Crystal & Symmetry & Method & Volume per atom [Å3/atom] \\
\hline
K4Mn3Cl10 & I4/mmm & r²SCAN+U+rVV10 & 26.0 \\
triclinic C$_{13}$H$_{14}$N$_2$O$_4$ & P$\bar{1}$, no. 2 & r²SCAN+rVV10 & 9.3 \\
trigonal ScAlWO$_6$ & P$\bar{3}$1c, no. 163 & r2SCAN meta-GGA & 10.7 \\
Y4RuSn & C2/c & r2SCAN meta-GGA & 28.0 \\